Simulation summary

According to BEEF-vdW on rescaled rev-vdW-DF2 geometries, subsurface interstitial C under the stepped Mo(321) surface (1.8 C atoms/nm², most stable site 2.15 to 4.3 Å deep) (remark: the same calculation in rev-vdW-DF2 missed its lab check on pure metals) has a C absorption energy relative to CH<sub>4</sub>(g) − 2 H<sub>2</sub>(g) (negative if exothermic) of 2.36 eV and a relative energy (on-surface carbon taken as zero) of 1.27 eV.
According to r²SCAN-D4/SMD//B3LYP-D4 with no outer waters, the aqueous conversion of [Y(NH2OH)(H2O)7]³⁺ (square antiprismatic, singlet, ligand bound by 1 O on N, protonated at amine N) to [Y(NH2OH)(H2O)8]³⁺ (tricapped trigonal prismatic, singlet, ligand bound by 1 O on N, protonated at amine N) (balanced by liquid water; ligand, in any protonation state: hydroxylamine) (remark: not checked against measurements) has a ΔG°(25 °C) of 8.3 kJ mol⁻¹.
According to r²SCAN+rVV10, Pca2_1 ZrO<sub>2</sub> with 12.5 cat.% Y filling consecutive cation layers one by one along the a axis and compensating V_O on 3.12% of O sites (fully relaxed (zero stress), Zr<sub>28</sub>Y<sub>4</sub>O<sub>62</sub> supercell, single ferroelectric domain, Voigt axes 1 ∥ long lattice vector and 3 ∥ P counted from fluorite) (remark: the polar phase is strongly distorted) has a clamped-ion e33 of 0.44 C m⁻², an internal-strain contribution to the piezoelectric constant e33 of -1.16 C m⁻² and a clamped-ion elastic stiffness C33 of 423 GPa.
At the transition-state theory on optB88-vdW//r²SCAN+rVV10 level, bis(ethylcyclopentadienyl)ruthenium adsorbed on a full inhibitor layer of butylamine (bound by BuNH2 → C4H10N* + ½ H2; 6.1 per nm²), less one molecule per cell, on bare Cu(111) surface (1.48 nm² periodic slab model) (remark: not checked against measurements; with estimated vibrations) shows an Arrhenius E<sub>des</sub> for intact molecular desorption at 250 °C of 0.91 eV, a common logarithm of k<sub>des</sub> in s⁻¹ for the molecularly adsorbed species leaving intact at 150 °C of 7.4, a common logarithm of k<sub>des</sub> in s⁻¹ for the molecularly adsorbed species leaving intact at 250 °C of 9.5 and a common logarithm of k<sub>des</sub> in s⁻¹ for the molecularly adsorbed species leaving intact at 350 °C of 10.9.
At the transition-state theory on ωB97M-V//r²SCAN+rVV10 level, the reaction Ru(tmm)(CO)3 → Ru(tmm)(CO)2* + CO (Ru(tmm)(CO)3 = tricarbonyl(trimethylenemethane)ruthenium) at a full inhibitor layer of benzotriazole (bound by benzotriazole + NH2* → C6H4N3* + NH3; 3.4 per nm²), less one molecule per cell, on amorphous Si3N4 with 4.3 NH2 and 4.3 NH per nm² (1.16 nm² cell, gas at 10 Pa) (remark: not checked against measurements; an unconfirmed saddle; its edge-sharing tetrahedra may be unusually reactive; one patch of a glass that a learned potential made; the slab has a lower form; with estimated vibrations) shows an activation energy of the reaction from the adsorbed state, from the local Arrhenius slope at 250 °C of 1.63 eV, a log10 of the first-order rate constant for reaction of the adsorbed species, in s⁻¹, at 250 °C of -2.2, a log10(k_−1/s⁻¹) for the reverse step at 250 °C of 5.6 and a base-10 logarithm of the reactive sticking coefficient, 250 °C of -13.0.
At the HSE06 level, Ti substituting for Hf in m-hafnium(IV) oxide (charge -1, spin 1/2, about C1 symmetry, nucleus: Hf with 7 O at 2.07 to 2.26 Å, 3.42 Å from the atom with the most spin) shows a net spin within the atom's Voronoi cell of 0.002 electrons and an integrated d spin density inside the atomic PAW sphere of 0.002 electrons.
At the ωB97M-V//r²SCAN+rVV10 level, the reaction [C4H10O2Si]H* + Ru(EtCp)2 → [C4H10O2Si]Ru(EtCp)* + EtCpH (Ru(EtCp)2 = bis(ethylcyclopentadienyl)ruthenium) at a full inhibitor layer of butyltrihydroxysilane (bound by Si(nBu)(OH)3 + H* → SiC4H11O2* + H2O; 2.8 per nm²), less one molecule per cell, on OH-terminated amorphous SiO<sub>2</sub> (4.1 OH nm⁻²) (1.45 nm² periodic slab model) (remark: not checked against measurements; one patch of a glass that a learned potential made; the separated products may be too high; the slab has a lower form) shows an energy of the separated products relative to the separated reactants of 1.80 eV.
According to PBE0-D3(BJ), gaseous Zr(OMe)4(PH3) has a min. d(Zr-O) (central atom–ligand) of 1.922 angstrom, a maximum centre–ligand Zr–O bond distance of 1.946 angstrom, a central-atom-to-ligand Zr-P distance of 3.184 angstrom, an intrinsic atomic orbital charge on the central Zr of 1.56 e and a central-atom Zr charge from Bader charge analysis of 2.64 e.
According to RPBE//rev-vdW-DF2, surface decomposition of Al(CH<sub>3</sub>)ClF* to Al(CH<sub>3</sub>)Cl* + F* on the Al termination of Al<sub>3</sub>Ti(110) has an activation energy from the adsorbed reactant of 0.54 eV and a transition-state energy relative to the gas-phase reactant of -0.52 eV.
According to scalar-relativistic r²SCAN, an isolated neutral N–Cr atom pair (lowest state identified, spin-unrestricted SCF) has a net number of unpaired spins at a separation of 1.4 Å of 3.
At the ωB97X-D3(BJ) level, gaseous Si(O)H (name: hydridooxosilicon) shows a harmonic normal-mode frequency no. 1 of 3 counted from the lowest of 647 cm-1, a harmonic normal-mode frequency no. 2 of 3 counted from the lowest of 1219 cm-1 and a harmonic normal-mode frequency no. 3 of 3 counted from the lowest of 1975 cm-1.
According to r²SCAN+rVV10//PBE0-D3(BJ), the gas-phase reaction Si(CH3)3(OC(CF3)(CHC(CF3)(O))) → Si(CH3)3(OC(CF3)(CHCO)) + CF3 (remark: not checked against measurements) has a Δ<sub>r</sub>H(298 K) of 313.5 kJ mol⁻¹.